Q: What does DFT (r2SCAN) give for Rh2PdAuNi4Ge4 [I4mm] (+0.8% biaxial strain in the (001) plane)?
A: The out-of-plane strain normal to (001) is -0.732 %.

Q: What does DFT (r2SCAN) give for Ge3Si2C [I-4m2, no. 119] (-0.5% (001) biaxial strain)?
A: The out-of-plane strain normal to (001) is 0.355 %.